With harmonic transition-state theory on optB88-vdW//rev-vdW-DF2, we obtain for the reaction MoH2(EtCp)2* → MoH(EtCp)2* + H* on Mo(110) precovered with 1.7 (EtCp) per nm² (supercell area of 1.75 nm²) (remark: the same calculation in rev-vdW-DF2 missed its lab check on clean surfaces' barriers; may be too fast, as any rise to the separated fragments isn't counted) a log10(s_r) at 300 °C, with s_r the reactive sticking coefficient without blocking by the layer of 0.0. Calculations on the elementary step Ir(CH2CHCH2)3* → Ir(CH2CHCH2)2(CH2CHCH)* + H* on O-covered Ir(111) with 5.0 preadsorbed O atoms per nm² (supercell area of 1.61 nm²) with harmonic transition-state theory on RPBE//rev-vdW-DF2 (remark: the barrier may be far too high, as the top wasn't joined to the reactant; the barrier may be too low, as DFT didn't follow the whole path; any barrier to entering the layer is left out; no saddle, as the path falls straight to the products; may be too fast, as any rise to the separated fragments isn't counted) yield a log10(s_r) at 300 °C, with s_r the reactive sticking coefficient without blocking by the layer of -17.1. Calculations on the reaction HCOOH* → HCO* + OH* on Ru(10-15) precovered with 2.2 tmm per nm² (1.35 nm² cell, tmm: trimethylenemethane) with harmonic transition-state theory on r2SCAN+rVV10//rev-vdW-DF2 (remark: the same calculation in rev-vdW-DF2 missed its lab check on clean surfaces' barriers; the layer has a lower arrangement that the search missed; counts from the reactant's rearranged layer; the search may have missed a lower arrangement of the layer; any barrier to entering the layer is left out) yield a log10(s_r) at 300 °C, with s_r the reactive sticking coefficient without blocking by the layer of 0.0. Calculations on bond cleavage in HCOOH* to yield HCOO* and H* on Rh(111) with an acetylacetonate adlayer of 1.3 ligands nm⁻² (1.57 nm² cell, acac: acetylacetonate) with harmonic transition-state theory on r2SCAN+rVV10//rev-vdW-DF2 (remark: the same calculation in rev-vdW-DF2 missed its lab check on clean surfaces' barriers; any barrier to entering the layer is left out; the slab's lower magnetic state isn't used) yield a log10(s_r) at 300 °C, with s_r the reactive sticking coefficient without blocking by the layer of 0.0. With harmonic transition-state theory on rev-vdW-DF2, we obtain for MoO2Br2* dissociation to MoOBr2* + O* on the (112) face of Si-terminated tetragonal MoSi2 carrying 6.5 CH3 per nm² (supercell area of 1.24 nm²) (remark: this method missed its lab check on clean surfaces' barriers; the layer has a lower arrangement that the search missed; the saddle has no imaginary mode on a rigid slab; the surface itself rearranges; the layer rearranges into a higher form than its reference, and a lower one may exist; may include a further rebuilding of the surface; may be too fast, as any rise to the separated fragments isn't counted) a log10(s_r) at 300 °C, with s_r the reactive sticking coefficient without blocking by the layer of 0.0.